* ordered Ga0.25Al0.75As [P-4m2, tetragonal]: r2SCAN meta-GGA atomic volume 22.9 Å3/atom
* Co16Pt13 [I-43m]: r2SCAN meta-GGA formation energy -0.05 eV atom⁻¹